Relaxed structures from a DFT study of Al on Hf's site in a stack of monoclinic HfO2(010) between TiN(001) electrodes with 7.5 more O per nm²

They can include metastable forms and reference structures, such as a clean host or a free molecule. Learned potentials proposed many of the starting structures, and made any amorphous part.

A periodic cell (AlHf55N60O128Ti60), relaxed in r2SCAN:
304
Lattice="10.59 0 0 3.6134 10.0883 0 0.1705 -0.6816 30.7804" pbc="T T T"
Ti 1.588 4.246 0.025
Ti 12.767 8.483 0.042
Ti 3.902 5.969 0.053
Ti 3.307 1.726 0.165
N 10.107 4.835 0.215
N 5.968 5.484 0.239
N 8.301 7.235 0.156
N 9.599 0.372 0.339
N 1.233 2.167 0.321
N 7.589 3.092 0.333
N 3.603 3.853 0.297
N 12.446 6.375 0.263
N 4.277 7.979 0.339
N 10.719 8.888 0.256
N 6.593 9.701 0.348
N 5.317 1.43 0.356
Ti 10.037 4.72 2.134
Ti 8.335 7.224 2.102
Ti 7.707 3.013 2.235
Ti 9.466 0.492 2.294
N 7.407 0.912 2.259
Ti 5.36 1.334 2.338
Ti 1.188 2.176 2.311
N 12.109 4.278 2.276
N 8.033 5.141 2.294
Ti 5.994 5.536 2.283
N 3.916 5.948 2.304
Ti 12.423 6.379 2.316
N 12.758 8.467 2.323
Ti 10.674 8.904 2.259
Ti 6.613 9.681 2.324
N 0.942 0.05 2.369
N 3.278 1.745 2.353
N 9.753 2.611 2.394
N 5.651 3.445 2.389
Ti 3.627 3.86 2.366
N 10.364 6.802 2.381
N 6.311 7.612 2.385
Ti 4.255 8.038 2.365
N 8.652 9.3 2.366
Ti 12.086 4.293 4.436
Ti 0.916 0.071 4.483
N 9.454 0.491 4.465
Ti 7.401 0.91 4.476
N 5.348 1.328 4.489
Ti 3.292 1.749 4.46
N 1.221 2.176 4.464
Ti 9.745 2.624 4.465
N 7.713 3.022 4.49
Ti 5.682 3.437 4.489
N 3.591 3.856 4.468
N 10.069 4.701 4.453
Ti 8.05 5.111 4.487
N 5.988 5.528 4.475
Ti 3.913 5.952 4.462
N 12.426 6.379 4.472
Ti 10.364 6.796 4.459
N 8.345 7.206 4.488
Ti 6.328 7.616 4.502
N 4.235 8.051 4.478
Ti 12.734 8.466 4.453
N 10.701 8.884 4.462
Ti 8.672 9.282 4.488
N 6.602 9.729 4.49
N 0.932 0.07 6.595
Ti 9.45 0.477 6.625
N 3.266 1.771 6.578
Ti 1.213 2.219 6.638
N 9.762 2.608 6.586
N 5.656 3.444 6.617
Ti 3.566 3.87 6.581
N 12.102 4.292 6.553
N 8.051 5.104 6.558
Ti 5.993 5.526 6.638
N 3.91 5.959 6.62
N 10.38 6.764 6.645
Ti 4.199 8.047 6.584
N 12.764 8.459 6.554
N 8.659 9.296 6.557
Ti 6.628 9.733 6.645
N 7.396 0.906 6.695
Ti 5.33 1.331 6.661
Ti 7.74 3.006 6.703
Ti 12.421 6.369 6.663
N 6.309 7.626 6.654
Ti 10.707 8.891 6.724
Ti 8.374 7.185 6.836
Ti 10.082 4.682 6.86
N 9.49 0.379 8.599
N 5.188 1.47 8.607
N 1.229 2.194 8.616
N 3.542 3.937 8.6
N 4.231 8.047 8.633
N 10.83 8.812 8.614
N 6.587 9.737 8.632
N 7.686 3.018 8.699
N 5.972 5.535 8.679
N 12.445 6.412 8.704
N 8.304 7.051 8.735
N 10.128 4.668 8.799
Ti 0.914 0.092 8.853
Ti 5.645 3.432 8.94
Ti 3.931 5.94 8.923
Ti 7.511 0.846 9.036
Ti 6.226 7.672 8.967
Ti 3.156 1.989 9.183
Ti 10.386 6.896 9.326
Ti 12.825 8.382 9.287
Ti 9.705 2.645 9.528
Ti 12.144 4.22 9.52
Ti 4.717 -0.216 9.709
Ti 7.969 5.118 9.654
O 6.446 0.367 10.483
O 1.073 0.327 10.582
O 8.658 1.319 10.614
O 2.72 3.07 10.69
O 5.532 3.367 10.7
O 3.754 0.873 10.787
O 3.969 5.89 10.773
O 11.303 7.837 10.824
O 6.038 7.915 10.802
O 10.895 3.107 10.852
O 9.325 6.192 10.88
O 8.618 3.756 10.995
O 11.957 5.343 11.02
O 13.651 8.386 10.979
O 6.891 5.545 11.128
O 8.564 8.616 11.088
Hf 10.272 4.747 12.008
Hf 5.115 4.839 12.078
Hf 4.82 9.061 12.083
Hf 10.265 9.169 12.057
Hf 12.882 6.886 12.248
Hf 7.588 7.124 12.212
Hf 2.966 1.956 12.389
Hf 8.306 2.114 12.402
O 6.791 0.882 13.029
O 1.474 0.765 13.091
O 6.521 8.595 13.238
O 4.434 3.256 13.285
O 3.398 5.512 13.255
O 9.713 3.321 13.449
O 11.358 5.868 13.379
O 6.043 6.121 13.378
O 3.599 8.199 13.435
O 11.639 8.348 13.407
O 1.799 3.22 13.512
O 7.059 3.375 13.486
O 8.735 5.75 13.467
O 9.051 8.288 13.504
O 9.383 0.839 13.609
O 4.125 0.861 13.688
Hf 11.002 1.937 14.434
Hf 5.701 1.988 14.417
Hf 10.214 6.973 14.583
Hf 3.022 4.261 14.836
Hf 8.364 4.218 14.897
Hf 12.951 9.195 14.854
Hf 7.579 9.305 14.86
Al 5.759 6.421 15.049
O 0.364 0.261 15.585
O 5.676 0.281 15.588
O 4.629 5.302 15.713
O 9.872 5.354 15.809
O 6.13 7.911 15.896
O 1.623 2.843 16.001
O 4.277 2.844 15.956
O 9.58 2.842 15.992
O 6.95 2.918 15.999
O 7.147 5.54 15.976
O 11.425 7.905 15.968
O 8.767 7.92 16.053
O 12.609 5.363 16.219
O 3.415 7.981 16.167
O 2.994 0.246 16.329
O 8.309 0.267 16.317
Hf 4.873 9.25 17.019
Hf 10.222 9.304 17.03
Hf 5.669 4.169 17.089
Hf 11.015 4.217 17.068
Hf 3.005 1.944 17.455
Hf 8.343 1.936 17.475
Hf 12.805 7.009 17.495
Hf 7.536 7.057 17.516
O 1.306 0.887 18.163
O 6.617 0.916 18.172
O 5.845 5.922 18.178
O 11.125 5.91 18.245
O 4.448 3.324 18.515
O 9.756 3.326 18.53
O 1.813 3.344 18.61
O 7.102 3.371 18.592
O 3.679 8.389 18.622
O 6.321 8.382 18.567
O 8.955 8.396 18.555
O 11.6 8.392 18.6
O 3.193 5.901 18.898
O 8.473 5.902 18.863
O 3.958 0.897 18.955
O 9.257 0.884 18.967
Hf 5.681 1.948 19.647
Hf 10.982 1.941 19.638
Hf 4.879 6.987 19.632
Hf 10.172 7.005 19.638
Hf 3.084 4.216 20.075
Hf 8.389 4.211 20.069
Hf 12.875 9.248 20.084
Hf 7.568 9.271 20.073
O 0.379 0.235 20.778
O 5.673 0.237 20.763
O 4.795 5.286 20.79
O 10.075 5.299 20.796
O 1.66 2.824 21.125
O 6.957 2.829 21.117
O 6.142 7.873 21.095
O 11.438 7.862 21.119
O 4.307 2.828 21.169
O 9.599 2.827 21.167
O 3.504 7.868 21.236
O 8.789 7.881 21.192
O 7.432 5.3 21.494
O 12.734 5.292 21.506
O 3.024 0.227 21.552
O 8.317 0.225 21.554
Hf 5.75 4.221 22.219
Hf 11.034 4.212 22.21
Hf 4.923 9.253 22.244
Hf 10.219 9.26 22.241
Hf 3.047 1.94 22.657
Hf 8.341 1.934 22.664
Hf 7.531 7.01 22.656
Hf 12.825 6.994 22.676
O 1.329 0.876 23.377
O 6.615 0.88 23.388
O 11.173 5.87 23.444
O 5.874 5.888 23.457
O 4.48 3.343 23.678
O 9.77 3.339 23.666
O 6.326 8.391 23.718
O 8.966 8.392 23.731
O 11.613 8.378 23.746
O 1.817 3.317 23.756
O 7.107 3.318 23.756
O 3.673 8.395 23.784
O 3.255 5.915 24.05
O 8.561 5.912 24.009
O 3.973 0.91 24.145
O 9.253 0.885 24.139
Hf 10.965 1.953 24.823
Hf 4.907 7.022 24.836
Hf 10.202 6.998 24.807
Hf 5.672 1.964 24.852
Hf 3.048 4.214 25.163
Hf 8.323 4.251 25.161
Hf 7.534 9.288 25.292
Hf 12.85 9.258 25.309
O 10.824 0.328 26.048
O 5.553 0.311 26.105
O 9.535 2.947 26.222
O 11.486 7.878 26.236
O 6.135 7.993 26.2
O 1.62 2.791 26.329
O 6.895 2.869 26.325
O 4.296 3.001 26.275
O 4.495 5.543 26.289
O 9.819 5.486 26.259
O 8.82 7.929 26.294
O 12.465 5.249 26.399
O 7.196 5.34 26.402
O 3.54 7.959 26.45
O 8.143 0.278 26.691
O 2.879 0.366 26.667
Hf 10.249 9.112 27.325
Hf 4.983 9.274 27.345
Hf 10.98 4.155 27.516
Hf 5.702 4.408 27.588
Hf 8.307 2.066 27.671
Hf 2.817 6.446 27.729
Hf 8.3 6.497 27.737
Hf 3.168 2.103 27.788
O 10.026 2.621 28.609
O 11.666 5.691 28.648
O 4.93 2.804 28.707
O 6.599 5.918 28.711
O 9.955 7.482 28.739
O 0.629 0.302 28.939
O 1.928 3.284 28.908
O 7.254 3.4 28.913
O 9.242 5.038 28.853
O 4.051 5.343 28.897
O 7.678 8.126 28.9
O 13.011 7.914 29.043
O 5.256 8.179 29.041
O 6.319 -0.166 29.115
O 3.316 0.748 29.2
O 8.531 0.788 29.237
Ti 10.243 1.394 30.031
Ti 10.583 6.126 30.135
Ti 6.431 7.064 30.246
Ti 8.887 8.601 30.214
Ti 8.202 4.337 30.426
Ti 5.775 2.828 30.455
Ti 4.824 9.278 30.552
Ti 7.478 0.291 30.695

A periodic cell (AlHf55N60O128Ti60), relaxed in r2SCAN:
304
Lattice="10.59 0 0 3.6134 10.0883 0 0.1705 -0.6816 30.7804" pbc="T T T"
Ti 1.572 4.265 0.037
Ti 12.746 8.514 0.045
Ti 3.886 5.998 0.058
Ti 3.291 1.755 0.177
N 10.09 4.868 0.225
N 5.951 5.524 0.248
N 8.292 7.256 0.165
N 9.597 0.391 0.343
N 1.217 2.193 0.327
N 7.564 3.13 0.347
N 3.585 3.884 0.307
N 12.427 6.405 0.268
N 10.705 8.92 0.263
N 5.303 1.467 0.358
N 4.26 8.004 0.351
N 6.583 9.72 0.355
Ti 10.02 4.754 2.148
Ti 8.317 7.259 2.115
Ti 7.692 3.051 2.25
Ti 9.455 0.531 2.293
N 7.393 0.949 2.257
Ti 5.338 1.372 2.347
Ti 1.175 2.213 2.33
N 12.091 4.315 2.286
N 8.014 5.179 2.31
Ti 5.976 5.577 2.293
N 3.896 5.983 2.321
Ti 12.404 6.407 2.32
N 12.741 8.501 2.333
Ti 10.657 8.939 2.271
Ti 6.595 9.71 2.336
N 0.925 0.08 2.379
N 3.263 1.78 2.355
N 9.735 2.648 2.406
N 5.631 3.484 2.403
Ti 3.608 3.898 2.376
N 10.349 6.835 2.393
N 6.292 7.645 2.394
Ti 4.238 8.07 2.378
N 8.635 9.336 2.371
Ti 0.896 0.11 4.492
N 9.437 0.53 4.465
Ti 7.387 0.945 4.473
N 5.331 1.371 4.477
Ti 3.272 1.796 4.463
N 1.203 2.214 4.475
Ti 9.735 2.66 4.475
N 7.696 3.065 4.497
Ti 5.654 3.498 4.504
N 3.571 3.894 4.487
Ti 12.073 4.327 4.45
N 10.052 4.74 4.468
Ti 8.029 5.151 4.496
N 5.966 5.566 4.49
Ti 3.89 5.983 4.492
N 12.408 6.419 4.484
Ti 10.355 6.833 4.468
N 8.327 7.248 4.504
Ti 6.297 7.645 4.528
N 4.211 8.088 4.49
Ti 12.716 8.507 4.46
N 10.684 8.924 4.465
Ti 8.654 9.316 4.487
N 6.583 9.77 4.484
N 0.916 0.104 6.603
Ti 9.429 0.517 6.623
Ti 5.316 1.371 6.612
N 3.258 1.803 6.595
Ti 1.199 2.258 6.621
N 9.743 2.644 6.628
N 5.637 3.483 6.636
Ti 3.543 3.91 6.62
N 12.078 4.338 6.578
N 8.024 5.165 6.572
Ti 4.174 8.087 6.597
N 12.734 8.517 6.567
N 8.638 9.364 6.563
Ti 6.609 9.779 6.606
N 7.384 0.955 6.666
Ti 7.717 3.041 6.667
Ti 5.992 5.568 6.656
N 3.893 5.995 6.665
Ti 12.388 6.418 6.709
N 10.356 6.818 6.684
Ti 8.356 7.252 6.746
N 6.28 7.669 6.676
Ti 10.691 8.955 6.675
Ti 10.045 4.732 6.87
N 9.481 0.43 8.597
N 5.267 1.43 8.593
N 1.205 2.189 8.62
N 3.542 3.936 8.632
N 10.683 8.926 8.637
N 6.603 9.78 8.618
N 7.683 3.037 8.707
N 12.428 6.57 8.681
N 8.319 7.402 8.723
N 4.2 8.092 8.671
Ti 0.917 0.093 8.816
N 9.95 4.705 8.789
N 5.999 5.563 8.754
Ti 5.596 3.47 8.909
Ti 3.922 6.002 8.895
Ti 6.292 7.717 8.881
Ti 7.413 0.931 9.055
Ti 3.294 1.77 9.19
Ti 9.74 2.51 9.334
Ti 10.287 6.953 9.253
Ti 12.752 8.446 9.294
Ti 8.554 9.621 9.432
Ti 1.628 3.979 9.556
Ti 8.007 4.917 9.659
O 6.442 0.408 10.546
O 1.094 0.343 10.58
O 8.647 1.375 10.575
O 3.85 0.77 10.716
O 2.714 2.958 10.718
O 5.458 3.354 10.689
O 10.777 3.057 10.782
O 3.892 5.935 10.806
O 9.233 6.173 10.848
O 11.286 7.804 10.782
O 6.136 7.978 10.797
O 11.903 5.265 10.942
O 8.434 3.816 11.096
O 13.593 8.435 11.07
O 8.626 8.621 11.086
O 6.676 5.587 11.568
Hf 10.207 4.697 11.931
Hf 4.797 8.985 11.938
Hf 10.301 9.163 12.046
Hf 4.991 4.732 12.058
Hf 12.832 6.746 12.099
Hf 7.677 7.174 12.134
Hf 3.026 1.732 12.322
Hf 8.332 2.069 12.405
O 1.553 0.565 13.117
O 6.878 0.802 13.112
O 3.281 5.396 13.212
O 4.416 3.104 13.295
O 11.295 5.824 13.266
O 9.741 3.257 13.409
O 6.359 8.149 13.436
O 11.712 8.282 13.379
O 1.822 3.051 13.459
O 7.087 3.27 13.52
O 8.667 5.761 13.516
O 3.773 7.985 13.514
O 9.074 8.287 13.498
O 9.458 0.722 13.558
O 4.181 0.668 13.651
O 5.707 5.629 14.101
Hf 11.029 1.843 14.399
Hf 5.731 1.894 14.426
Hf 10.244 6.929 14.541
Hf 3.009 4.096 14.747
Al 4.977 7.242 14.682
Hf 12.939 9.157 14.846
Hf 8.36 4.203 14.889
Hf 7.605 9.185 14.909
O 4.831 5.361 15.304
O 0.387 0.163 15.585
O 5.673 0.203 15.632
O 10.053 5.249 15.672
O 11.495 7.843 15.946
O 6.138 7.877 15.938
O 1.653 2.768 15.964
O 6.956 2.781 15.985
O 9.609 2.773 15.959
O 4.324 2.903 15.957
O 3.584 7.796 16.022
O 8.804 7.815 16.048
O 3.047 0.226 16.336
O 8.354 0.192 16.301
O 2.232 5.254 16.254
O 7.421 5.268 16.333
Hf 11.059 4.158 17.037
Hf 5.783 4.156 17.068
Hf 4.94 9.246 17.069
Hf 10.252 9.237 17.055
Hf 8.371 1.906 17.445
Hf 3.062 1.942 17.462
Hf 12.846 6.948 17.469
Hf 7.514 6.97 17.487
O 5.734 5.924 18.102
O 1.355 0.884 18.163
O 6.663 0.861 18.172
O 11.124 5.897 18.154
O 4.492 3.308 18.506
O 9.78 3.307 18.495
O 3.664 8.361 18.538
O 8.968 8.364 18.539
O 1.85 3.325 18.595
O 7.117 3.341 18.566
O 11.623 8.345 18.584
O 6.316 8.351 18.593
O 3.989 0.87 18.945
O 9.289 0.86 18.943
O 8.439 5.911 18.937
O 3.154 5.907 18.951
Hf 5.709 1.918 19.635
Hf 11.001 1.926 19.638
Hf 4.874 6.978 19.641
Hf 10.188 6.971 19.623
Hf 3.117 4.188 20.076
Hf 8.411 4.189 20.069
Hf 7.592 9.233 20.071
Hf 12.88 9.23 20.072
O 0.406 0.201 20.744
O 5.695 0.208 20.754
O 4.846 5.257 20.756
O 10.131 5.253 20.752
O 1.687 2.803 21.111
O 6.984 2.808 21.097
O 6.158 7.843 21.1
O 11.451 7.84 21.104
O 4.339 2.802 21.166
O 9.628 2.797 21.155
O 3.518 7.851 21.205
O 8.813 7.852 21.186
O 3.049 0.204 21.544
O 8.341 0.204 21.542
O 2.192 5.257 21.526
O 7.482 5.26 21.52
Hf 5.777 4.198 22.22
Hf 11.064 4.19 22.212
Hf 4.945 9.239 22.242
Hf 10.238 9.239 22.241
Hf 3.07 1.921 22.656
Hf 8.359 1.917 22.663
Hf 7.549 6.994 22.66
Hf 12.842 6.978 22.673
O 1.34 0.867 23.359
O 6.631 0.867 23.375
O 5.88 5.877 23.443
O 11.178 5.864 23.422
O 4.497 3.332 23.672
O 7.125 3.302 23.749
O 9.786 3.326 23.655
O 6.342 8.379 23.717
O 8.982 8.378 23.724
O 11.631 8.364 23.742
O 1.836 3.301 23.751
O 3.688 8.379 23.764
O 8.57 5.903 24.019
O 3.988 0.896 24.141
O 9.266 0.872 24.135
O 3.261 5.908 24.054
Hf 10.979 1.946 24.824
Hf 4.918 7.01 24.837
Hf 10.216 6.986 24.812
Hf 5.686 1.955 24.854
Hf 3.061 4.204 25.171
Hf 8.333 4.241 25.169
Hf 7.549 9.279 25.298
Hf 12.863 9.251 25.314
O 10.849 0.313 26.033
O 5.577 0.3 26.096
O 9.546 2.932 26.216
O 11.501 7.87 26.238
O 6.149 7.982 26.2
O 1.628 2.787 26.326
O 6.905 2.864 26.32
O 4.305 2.981 26.268
O 4.511 5.528 26.277
O 9.832 5.476 26.253
O 8.838 7.924 26.292
O 12.48 5.243 26.402
O 7.211 5.333 26.409
O 3.555 7.952 26.446
O 8.168 0.27 26.702
O 2.9 0.357 26.672
Hf 10.264 9.109 27.337
Hf 5.002 9.267 27.35
Hf 10.988 4.156 27.525
Hf 5.708 4.416 27.601
Hf 8.307 2.07 27.682
Hf 2.807 6.458 27.739
Hf 8.3 6.506 27.746
Hf 3.17 2.108 27.798
O 10.024 2.631 28.611
O 11.662 5.701 28.648
O 4.919 2.824 28.716
O 6.599 5.926 28.713
O 9.953 7.493 28.743
O 0.627 0.303 28.93
O 1.926 3.295 28.908
O 7.251 3.412 28.912
O 9.24 5.05 28.857
O 4.048 5.365 28.899
O 7.672 8.137 28.899
O 12.993 7.933 29.042
O 5.25 8.177 29.047
O 6.303 -0.15 29.111
O 3.302 0.76 29.209
O 8.515 0.813 29.256
Ti 10.251 1.392 30.025
Ti 10.577 6.136 30.148
Ti 8.876 8.62 30.215
Ti 6.426 7.07 30.262
Ti 8.191 4.36 30.432
Ti 5.758 2.855 30.473
Ti 4.824 9.282 30.558
Ti 7.452 0.325 30.714

A periodic cell (AlHf55N60O128Ti60), relaxed in r2SCAN:
304
Lattice="10.59 0 0 3.6134 10.0883 0 0.1705 -0.6816 30.7804" pbc="T T T"
Ti 1.585 4.243 0.02
Ti 3.897 5.968 0.047
Ti 12.762 8.482 0.043
Ti 3.3 1.726 0.165
N 10.101 4.837 0.217
N 5.962 5.483 0.243
N 8.293 7.236 0.159
N 9.592 0.371 0.341
N 1.228 2.168 0.324
N 7.58 3.092 0.336
N 3.597 3.854 0.301
N 12.442 6.373 0.268
N 4.272 7.979 0.342
N 10.714 8.887 0.259
N 5.312 1.428 0.358
N 6.585 9.702 0.351
Ti 10.032 4.72 2.134
Ti 8.328 7.224 2.103
Ti 7.702 3.012 2.236
Ti 9.462 0.491 2.297
N 7.401 0.911 2.264
Ti 5.354 1.333 2.339
Ti 1.183 2.175 2.315
N 12.103 4.278 2.283
N 8.027 5.141 2.3
Ti 5.988 5.535 2.288
N 3.911 5.947 2.312
Ti 12.419 6.377 2.318
N 12.753 8.465 2.328
Ti 10.669 8.902 2.262
Ti 6.607 9.681 2.327
N 0.936 0.048 2.375
N 3.273 1.745 2.358
N 9.747 2.611 2.399
N 5.646 3.444 2.395
Ti 3.622 3.86 2.371
N 10.359 6.8 2.389
N 6.306 7.611 2.393
Ti 4.251 8.037 2.369
N 8.646 9.298 2.372
Ti 12.082 4.292 4.444
Ti 0.912 0.068 4.49
N 9.448 0.489 4.47
Ti 7.394 0.909 4.481
N 5.343 1.326 4.495
Ti 3.289 1.747 4.466
N 1.216 2.175 4.468
Ti 9.738 2.624 4.47
N 7.707 3.02 4.495
Ti 5.676 3.436 4.495
N 3.587 3.854 4.476
N 10.064 4.699 4.46
Ti 8.044 5.109 4.493
N 5.982 5.526 4.484
Ti 3.908 5.95 4.473
N 12.422 6.377 4.479
Ti 10.36 6.793 4.465
N 8.34 7.204 4.497
Ti 6.321 7.613 4.511
N 4.229 8.048 4.486
Ti 12.729 8.463 4.46
N 10.695 8.882 4.467
Ti 8.666 9.281 4.494
N 6.597 9.727 4.494
N 0.927 0.067 6.601
Ti 9.442 0.475 6.626
N 3.262 1.769 6.586
Ti 1.208 2.217 6.636
N 9.755 2.604 6.591
N 5.651 3.441 6.626
Ti 3.563 3.87 6.594
N 12.099 4.291 6.564
N 8.044 5.1 6.564
N 3.906 5.957 6.638
Ti 4.191 8.042 6.594
N 12.759 8.457 6.556
N 8.655 9.294 6.561
N 7.389 0.904 6.7
Ti 5.325 1.331 6.678
Ti 7.732 3.004 6.715
Ti 5.986 5.52 6.651
Ti 12.42 6.369 6.678
N 10.376 6.762 6.661
N 6.301 7.625 6.666
Ti 10.703 8.889 6.73
Ti 6.626 9.732 6.652
Ti 8.369 7.182 6.835
Ti 10.076 4.68 6.862
N 9.481 0.374 8.606
N 5.187 1.462 8.624
N 1.22 2.193 8.61
N 3.541 3.931 8.614
N 10.831 8.81 8.621
N 6.59 9.742 8.634
N 7.683 3.01 8.704
N 5.965 5.534 8.701
N 12.447 6.413 8.719
N 8.299 7.046 8.737
N 4.214 8.045 8.659
Ti 0.901 0.085 8.834
N 10.123 4.66 8.795
Ti 7.502 0.842 9.042
Ti 5.636 3.429 8.969
Ti 3.927 5.937 8.958
Ti 6.228 7.67 8.959
Ti 3.152 1.957 9.184
Ti 10.373 6.887 9.309
Ti 12.811 8.379 9.326
Ti 9.696 2.635 9.52
Ti 12.145 4.183 9.5
Ti 7.969 5.12 9.674
Ti 8.329 9.854 9.745
O 6.446 0.358 10.498
O 1.069 0.34 10.562
O 8.654 1.313 10.623
O 2.713 3.035 10.68
O 5.559 3.385 10.722
O 3.749 0.847 10.815
O 10.892 3.1 10.838
O 3.962 5.869 10.838
O 11.336 7.818 10.807
O 6.057 7.933 10.786
O 9.349 6.173 10.869
O 8.612 3.749 10.996
O 11.983 5.303 11.033
O 13.664 8.392 11.071
O 8.599 8.586 11.094
O 6.906 5.554 11.165
Hf 10.273 4.725 12.005
Hf 4.854 9.084 12.044
Hf 5.174 4.857 12.147
Hf 10.302 9.155 12.061
Hf 12.894 6.805 12.189
Hf 7.572 7.128 12.272
Hf 2.965 1.966 12.405
Hf 8.292 2.121 12.406
O 6.792 0.871 13.038
O 1.449 0.79 13.074
O 6.563 8.688 13.179
O 4.421 3.273 13.287
O 11.347 5.886 13.334
O 9.709 3.298 13.436
O 3.434 5.605 13.392
O 5.951 6.27 13.388
O 11.739 8.345 13.378
O 1.8 3.246 13.521
O 7.033 3.406 13.459
O 8.71 5.756 13.486
O 9.087 8.295 13.507
O 9.38 0.813 13.615
O 3.825 8.122 13.574
O 4.09 0.885 13.739
Hf 10.999 1.941 14.439
Hf 5.697 1.977 14.424
Hf 10.234 6.962 14.583
Al 4.831 6.94 14.707
Hf 3.053 4.219 14.881
Hf 8.336 4.232 14.918
Hf 12.932 9.224 14.87
Hf 7.572 9.272 14.868
O 0.366 0.232 15.588
O 5.684 0.252 15.58
O 4.705 5.353 15.616
O 9.974 5.306 15.719
O 6.07 7.89 15.783
O 1.63 2.819 16.001
O 9.575 2.83 15.988
O 4.285 2.856 15.956
O 6.933 2.85 15.965
O 3.505 7.822 16.048
O 8.768 7.88 16.045
O 11.453 7.903 15.957
O 8.33 0.239 16.329
O 7.366 5.342 16.283
O 12.663 5.328 16.263
O 3.024 0.227 16.356
Hf 5.691 4.256 17.011
Hf 4.917 9.236 17.012
Hf 10.208 9.29 17.038
Hf 11.017 4.203 17.063
Hf 3.021 1.951 17.466
Hf 8.325 1.953 17.468
Hf 7.49 7.01 17.47
Hf 12.8 6.999 17.494
O 1.315 0.887 18.155
O 6.611 0.906 18.159
O 5.775 5.949 18.176
O 11.097 5.926 18.203
O 4.454 3.348 18.498
O 9.751 3.336 18.521
O 3.64 8.392 18.547
O 8.938 8.405 18.542
O 1.812 3.346 18.607
O 7.103 3.36 18.591
O 6.291 8.392 18.554
O 11.586 8.388 18.594
O 3.146 5.926 18.933
O 8.431 5.943 18.912
O 3.957 0.91 18.959
O 9.248 0.896 18.96
Hf 10.979 1.94 19.625
Hf 5.682 1.972 19.621
Hf 4.854 7.007 19.63
Hf 10.151 7.01 19.627
Hf 3.091 4.213 20.065
Hf 8.379 4.22 20.057
Hf 7.567 9.269 20.052
Hf 12.856 9.259 20.069
O 5.672 0.243 20.748
O 0.378 0.228 20.753
O 4.799 5.297 20.781
O 10.086 5.297 20.776
O 1.659 2.822 21.117
O 6.952 2.835 21.115
O 6.134 7.875 21.087
O 11.425 7.867 21.112
O 4.309 2.834 21.166
O 9.598 2.829 21.161
O 3.489 7.88 21.214
O 8.782 7.888 21.19
O 3.024 0.227 21.545
O 8.314 0.229 21.548
O 7.438 5.295 21.509
O 12.741 5.284 21.514
Hf 5.745 4.227 22.211
Hf 11.032 4.213 22.196
Hf 4.92 9.259 22.231
Hf 10.207 9.27 22.226
Hf 3.044 1.942 22.644
Hf 7.524 7.016 22.648
Hf 8.335 1.944 22.653
Hf 12.814 6.997 22.662
O 1.32 0.881 23.363
O 6.609 0.886 23.381
O 11.162 5.876 23.433
O 5.864 5.895 23.454
O 4.476 3.349 23.676
O 9.765 3.346 23.661
O 6.318 8.397 23.713
O 8.959 8.401 23.727
O 11.606 8.382 23.742
O 1.812 3.317 23.753
O 7.101 3.322 23.756
O 3.666 8.398 23.77
O 8.551 5.923 24.013
O 3.965 0.917 24.144
O 9.245 0.893 24.135
O 3.243 5.924 24.052
Hf 5.667 1.967 24.843
Hf 10.96 1.956 24.812
Hf 4.898 7.029 24.827
Hf 10.197 7.005 24.797
Hf 3.043 4.217 25.153
Hf 8.32 4.256 25.152
Hf 7.53 9.29 25.284
Hf 12.844 9.262 25.298
O 10.824 0.329 26.038
O 5.55 0.314 26.101
O 9.531 2.951 26.219
O 11.48 7.883 26.233
O 6.129 7.996 26.195
O 1.614 2.792 26.328
O 6.888 2.871 26.325
O 4.291 3.009 26.275
O 9.816 5.491 26.258
O 4.49 5.55 26.29
O 8.814 7.933 26.292
O 12.462 5.248 26.398
O 7.193 5.34 26.402
O 3.531 7.964 26.447
O 8.14 0.281 26.69
O 2.876 0.367 26.668
Hf 10.244 9.116 27.32
Hf 4.977 9.275 27.338
Hf 10.975 4.158 27.506
Hf 5.698 4.406 27.578
Hf 8.303 2.07 27.666
Hf 2.813 6.449 27.722
Hf 8.295 6.499 27.732
Hf 3.164 2.105 27.781
O 10.022 2.624 28.607
O 11.662 5.69 28.648
O 4.925 2.807 28.707
O 6.594 5.918 28.71
O 9.949 7.484 28.739
O 0.625 0.302 28.938
O 1.925 3.283 28.91
O 7.25 3.4 28.914
O 9.236 5.041 28.855
O 4.043 5.346 28.899
O 7.673 8.126 28.901
O 13.006 7.912 29.046
O 5.25 8.181 29.041
O 6.318 -0.167 29.116
O 3.314 0.753 29.201
O 8.527 0.794 29.238
Ti 10.24 1.395 30.024
Ti 10.578 6.126 30.129
Ti 6.426 7.063 30.241
Ti 8.884 8.602 30.212
Ti 8.195 4.339 30.424
Ti 5.769 2.829 30.453
Ti 4.819 9.277 30.551
Ti 7.476 0.291 30.695
